BaPt4Si4 (I4/m), (100) surface, 16.9 Å film | DFT (r2SCAN) | density of states within about 0.2 eV of the Fermi level: 0.291 states/eV per atom
NbW2Mo4 (I4mm) | hybrid DFT (HSE06) | density of states within about 0.2 eV of the Fermi level: 0.311 states/eV per atom
Co2ZrSi2 (I4/mmm), Mg_Co defect, on 1 of 10 sublattice sites | r²SCAN+rVV10 | density of states within about 0.4 eV of the Fermi level: 0.515 states/eV per atom
HfCo4As2 (P42/mnm), (100) surface, 7.0 Å film | DFT (PBEsol) | net magnetic moment: 0.67 μB/atom
ordered Cd0.8Hg0.2Te (I-4m2) | DFT (r2SCAN) | mean electron effective mass: 0.07 m_e
Ag7Cu (Cmmm), (100) face, 7.8 Å thin film | DFT (PBEsol) | density of states within about 0.2 eV of the Fermi level: 0.272 states/eV per atom
Sr2Zn5Sn3 (P4mm), neutral Sn vacancy (site 2 of 3), 30-atom cell, from the pure elements | DFT-LDA (remark: doubtful: it includes the strain energy of another functional's geometry) | formation energy: 1.35 eV
MnFe2Co8Ni (Cmm2), (010) face, 10.5 Å thin film | MACE-MPA-0 (machine-learned potential) | surface energy: 2.69 J/m2